DFT results

crystal	space group	case	functional	remark	result
Mg1 Se2 Zn1	Cm, no. 8	biaxial ε∥ = +0.8%, (100) plane	r2SCAN meta-GGA	-	distance from Zn to its farthest first-shell neighbor 2.483 angstrom; perpendicular strain ε⊥ along the (100) normal -0.745 %
Mo1 O9 Re2	P4/mmm, no. 123	biaxial ε∥ = +2.4%, (001) plane	DFT (PBE)	-	near-Fermi-level density of states (DOS, window half-width ≈ 0.4 eV) 0.186 states/eV per atom; average of the two in-plane principal stresses (tension taken as positive) 13.17 GPa
O4 Si1 W1	I41md, no. 109	-	AM05	-	calculated bandgap 0.22 eV
Hf2 Nb1 O8 Ti1	Pmm2, no. 25	-	SevenNet-l3i5 (machine-learned potential)	without LO-TO splitting	highest-frequency Γ mode without LO–TO splitting 707 cm^-1